{"formula": "gas-phase reaction Ba(NMe2)2 → Ba(NMe2) + NMe2", "xc": "a collision-limit estimate on r2SCAN-D4//PBE0-D3(BJ)", "remark": "not checked against measurements", "upper-limit estimate of log10(k∞ / s⁻¹) at T = 200 °C": -7.9, "upper-limit estimate of log10(k∞ / s⁻¹) at T = 300 °C": -3.2, "upper-limit estimate of log10(k∞ / s⁻¹) at T = 400 °C": 0.1}
{"formula": "α-alumina", "case": "Mg incorporated on the Al sublattice, charge +1, spin 1, about C1 symmetry, nucleus: Al with 6 O at 1.82 to 1.98 Å, 1.87 Å from the atom with the most spin", "xc": "HSE06 hybrid DFT", "aluminum-27 nuclear quadrupole coupling eQV_zz/h [MHz]": -2.38, "asymmetry parameter η": 0.17, "local spin population from Voronoi analysis [electrons]": -0.008, "l = 0 projected spin population in the atom's PAW sphere [electrons]": -0.003, "spin-up minus spin-down p occupation in the atom's PAW sphere [electrons]": -0.005, "Nd↑ − Nd↓ in the atom's PAW sphere [electrons]": -0.002}
{"formula": "gaseous AlMe2(OtBu)⁺", "case": "doublet, cation of: (tert-butoxo)dimethylaluminium", "xc": "ωB97X-D3(BJ)", "Hirshfeld charge of the aluminum atom [e]": 0.75, "minimum Hirshfeld partial charge on any one CH3 ligand [e]": 0.02, "highest Hirshfeld charge on any one methyl ligand [e]": 0.28, "Hirshfeld charge on the tert-butoxide ligand [e]": -0.06, "Hirshfeld spin on Al": 0.10, "lowest integrated Hirshfeld spin density on a single CH3 ligand": 0.15}
{"formula": "amorphous indium gallium zinc oxide with an atomic ratio of In:Ga:Zn = 2:3:1", "case": "Ga atom (neighbours O at 1.81, 1.81, 1.86 and 1.88 Å; nearest metal Zn at 3.15 Å; 4.67 Å from the defect) at an O vacancy (charge +1; the missing O was bonded to 2 Ga and 1 Zn; nearest metals Ga at 1.8 Å, Ga at 1.8 Å, Zn at 2.7 Å, Ga at 3.5 Å and Zn at 3.5 Å)", "xc": "r2SCAN meta-GGA", "remark": "a learned potential made the glass; this form is never the stable one in HSE06", "site-projected s spin magnetisation (PAW sphere) [electrons]": 0.002, "on-site p spin magnetisation within the PAW radius [electrons]": 0.003, "d component of the site-projected spin magnetisation (PAW sphere) [electrons]": 0.001}
{"formula": "gas-phase dissociative electron attachment e⁻ + Se(OH)(OiPr) → Se(OiPr)⁻ + OH", "xc": "r2SCAN-D4//ωB97X-D3(BJ)", "remark": "not checked against measurements", "thermochemical threshold Eth(0 K) [eV]": 1.02}
{"formula": "calcium fluoride", "sg": "Fm-3m", "case": "F-site vacancy, minimum-energy configuration at every charge state", "xc": "r2SCAN meta-GGA", "remark": "not checked against measurements", "charge-state transition level (+/0) referenced to the VBM [eV]": 6.45, "pressure derivative of the (+1/0) level position above the valence-band maximum [meV/GPa]": 3, "pressure coefficient of the (+1/0) transition level relative to the conduction band, as depth below the CBM [meV/GPa]": 64}
{"formula": "H3PO4-assisted attack of water on Si(OH)3-OSn(OH)3 (a cluster representing tin silicate) that breaks the Si–O bond in aqueous solution", "case": "with 3 extra explicit water molecules and 1 M etchant, via an associative route", "xc": "ωB97M-V/SMD//B3LYP-D4", "remark": "this method missed its lab check; includes the metal's uptake of water; the metal may hold too few waters; forms with a further bridge, which can be much lower, were left out", "ΔG_TS4 relative to the sum of the isolated reactants (Si-O scission, T = 25 °C) [kJ/mol]": 8.1, "ΔG of the product complex vs. separated reactants (25 °C) [kJ/mol]": -56.1}
{"formula": "amorphous indium gallium zinc oxide with an atomic ratio of In:Ga:Zn = 4:2:3", "case": "In atom (bonded to 4 O and 1 H; to 6 O without the defect; 2.16 Å from the defect) at an O vacancy holding two H (charge +2; as one H on metal and a hydroxyl; the missing O was bonded to 4 In; nearest metals In at 2.1 Å, In at 2.3 Å, In at 2.6 Å, In at 2.6 Å and In at 3.3 Å)", "xc": "LAK on r2SCAN geometries", "remark": "such values missed their lab check, which had only other elements; a learned potential made the glass", "¹¹⁵In C_Q [MHz]": 352}